Simulation summary

Q: What does Stillinger-Weber (force field) give for monoclinic Zn6S2Se3Te (Cm, No. 8)?
A: The lowest optical-branch frequency at the BZ center (negative for an imaginary mode) is 71.86 cm-1.